DFT results

Within r²SCAN+rVV10, a surface Si atom (bonded to 4 Ti, and to Si of the adsorbate; 0.1 Å above the adsorbate-free surface's top heavy atom) beside reacted SiMe3(OMe) (split into C3H9Si (on Si and Ti) and CH3O (on Ti)) on bare C54-phase TiSi2(001) (0.64 nm⁻² coverage) (remark: the thin slab distorts; the surface is metastable, as it has a lower form; other products may be lower) is found to have a distance from Si to its nearest bonded Ti neighbour of 2.60 Å, a Si-Ti bond length (max) of 2.80 Å and a bond distance r(Si–Si) to the adsorbate of 2.44 Å.